| Formula | Symmetry | Method | Volume per atom [A^3/atom] |
|---|---|---|---|
| Nb3Ni2Al7 | Fmmm | DFT (PBEsol) | 15 |